NaPt3B (P6/mmm, no. 191) by DFT (r2SCAN) => calculated band gap 0.00 eV
CsRbYInO4 (P2/m, no. 10) by DFT (LDA) => calculated band gap 2.45 eV